Simulation summary

[PET-OMat-S (machine-learned potential)] AgGa4 [Ccce, #68]: formation enthalpy = 0.03 eV atom⁻¹
[PET-OMAD-S+D3(BJ) (machine-learned potential)] ordered GaP0.4As0.6 [Imm2, #44]: formation enthalpy = -0.31 eV atom⁻¹
[r2SCAN] H2LaNiSn [P63/mmc, #194]: formation enthalpy = -0.63 eV atom⁻¹
[r2SCAN] HfNi2Sn2Ti [Pmn21, #31]: formation enthalpy = -0.63 eV atom⁻¹